DFT results

When yttrium palladium platinum phosphide (Y2Pd2Pt4P) (I4/mmm) is calculated with r²SCAN, the electron occupation of the 3p subshell per phosphorus atom is 3.5 and the occupied P 3p band center relative to the Fermi level is -6.29 eV.
We ran r2SCAN+rVV10 on rubidium barium calcium bromide (Rb2BaCaBr6) (P2_1/c) and found that its mean Bader effective charge QB of Rb is 0.85 e, its mean Bader effective charge QB of Ba is 1.56 e, its mean Bader effective charge QB of Ca is 1.57 e and its mean Bader effective charge QB of Br is -0.81 e.
When yttrium gallium carbide (Y4Ga2C) (I4/mmm) is calculated with r²SCAN, the absorption cross section per unit volume of a small sphere in water from 400 to 700 nm is 14 μm²/μm³ and the absorption cross section per unit volume of a small sphere in water from 700 to 1350 nm is 3.5 μm²/μm³.
We ran r²SCAN on RbYTe2O8 (C2/c) and found that its formation energy is -1.86 eV per atom.
When the Hf-Zr-In compound HfZr2In (P4/mmm) is calculated with r²SCAN, the formation energy is -0.21 eV per atom.
When the Hf-Zr-Pd-Au compound HfZrPdAu (P4mm) is calculated with r²SCAN, the electron occupation of the 5d subshell per hafnium atom is 2.9, the occupied Hf 5d band center relative to the Fermi level is -1.84 eV, the electron occupation of the 4d subshell per zirconium atom is 3.1, the occupied Zr 4d band center relative to the Fermi level is -1.81 eV, the electron occupation of the 4d subshell per palladium atom is 9.3 and the occupied Pd 4d band center relative to the Fermi level is -3.26 eV.
When CaMnOSe (Pnma) is calculated with r2SCAN shifted to the HSE06 gap, the threshold energy for direct absorption of 1 per micrometer is 3.35 eV, the theoretical absorption onset relative to the band gap is 0.11 eV, the threshold energy for direct absorption of 10 per micrometer is 3.64 eV, the direct absorption coefficient at 589 nm is 0.00 per μm and the theoretical maximum power conversion efficiency of a 0.5 μm thick solar cell from direct absorption is 2.0 %.
We ran r²SCAN on the Mn-Co-Al compound Mn5Co6Al (Cmmm) and found that its plasma frequency is 2.89 eV, its root-mean-square Fermi velocity is 2.52 ×10⁵ m/s, its product of resistivity and mean free path is 17.1 ×10⁻¹⁶ Ω m², its smallest principal plasma frequency is 2.70 eV, its highest plasma frequency ωp in any direction is 3.13 eV and its product of bulk resistivity and mean free path (ρ0λ) along the optimal axis is 14.9 ×10⁻¹⁶ Ω m².
We ran r²SCAN on B2TeO6 (P2_1/c) and found that its mh at 2° to [001] is 18 m_e, its m*h,b is 21 m_e and its m* of holes at 2° from the normal to (100) is 42 m_e.
When cesium iron scandium telluride (CsFeScTe3) (P2_1/m) is calculated with r2SCAN+rVV10 shifted to the HSE06 gap, the n(589 nm) at 27° from the a axis is 2.60, the refractive index along the b axis at 589 nm is 2.80 and the refractive index n for 589 nm light polarised at 51° to the c axis is 3.23.
We ran HSE06 on rubidium beryllium hafnium selenide (Rb2BeHfSe4) (Fddd) and found that its theoretical minimum direct band gap is 3.31 eV, its bandgap calculated with spin–orbit coupling (SOC) is 3.29 eV and its theoretical minimum direct band gap with spin-orbit coupling is 3.29 eV.
We ran r²SCAN on the Y-Ti-Al compound Y3Ti2Al9 (Immm) and found that its log-log slope of magnetic moment versus volume is 1.80 and its bulk modulus is 86.5 GPa.
When the Ag-Au-Zn compound Ag3AuZn4 (I4/mmm) is calculated with r²SCAN (remark: metallic, and in good metals electrons carry most of the heat), the ratio of bulk to shear moduli (K/G) is 4.86, the longitudinal speed of sound is 3.69 km/s, the vt is 1.48 km/s, the average elastic wave velocity vm is 1.68 km/s, the Debye temperature θD is 200 K and the lower limit of lattice thermal conductivity is 0.59 W m⁻¹ K⁻¹.
When the Ti-Au-In compound TiAu4In (Pmmm) is calculated with r²SCAN, the total magnetic moment per atom is 0.14 μ_B/atom.
We ran r²SCAN on BaFe2AsP (I4mm) and found that its formation energy is -0.74 eV per atom.
We ran r2SCAN+U+rVV10 on calcium silver molybdenum chloride (CaAgMoCl6) (P-31c) and found that its Vzz at the Ag nucleus is -0.152 ×10²¹ V/m², its silver electric field gradient (EFG) asymmetry parameter is 0.00, its Vzz at the Ca nucleus is 0.95 ×10²¹ V/m², its calcium electric field gradient (EFG) asymmetry parameter is 0.00, its magnitude of CQ(Ca) is 0.936 MHz and its highest-frequency Ca NQR line is 0.201 MHz.